DFT results

| crystal | symmetry | method | theoretical density [g cm⁻³] | mean nearest-neighbour (NN) spacing [angstrom] | a [angstrom] | cell parameter along the c axis [angstrom] | average Cd-site bond length (6 nearest neighbors) [angstrom] |
|---|---|---|---|---|---|---|---|
| In₂CdF₄ | I4/mmm | r²SCAN | 5.327 | 2.273 | 4.425 | 13.31 | 2.224 |